| Formula | Symmetry | Functional | ΔE_f [eV per atom] |
|---|---|---|---|
| orthorhombic PdOsLa2 | No. 38 | DFT-HSE06 | -0.37 |